1. a-In–Ga–Zn–O with cation ratio In:Ga:Zn = 1:1:2, Zn atom (bonded to 5 O; 3.98 Å from the defect) at interstitial H (charge -1; as H on metal; nearest metals Zn at 1.7 Å, Ga at 1.7 Å, Zn at 2.9 Å, Zn at 3.0 Å and In at 3.3 Å): r2SCAN (remark: such values missed their lab check; a learned potential made the glass; usually not the lowest form at this charge; includes a lasting rearrangement of the glass) ⁶⁷Zn quadrupolar coupling constant C_Q 17.2 MHz, asymmetry parameter η of the electric field gradient tensor 0.79